Calculated properties

With transition-state theory on optB88-vdW//r2SCAN+rVV10, we obtain for (cyclopentadienyl)tris(dimethylamido)hafnium adsorbed on a full inhibitor layer of butanethiol (bound by BuSH → C4H9* + S* + ½ H2; 2.7 per nm²), less one molecule per cell, on bare W(110) (1.48 nm² cell) (remark: not checked against measurements; with estimated vibrations) an Ea(molecular desorption, 250 °C) in the Arrhenius rate law of 1.36 eV, a log10[k_des,mol (s⁻¹)] at 150 °C of 7.8, a log10[k_des,mol (s⁻¹)] at 250 °C of 10.9 and a log10[k_des,mol (s⁻¹)] at 350 °C of 13.0.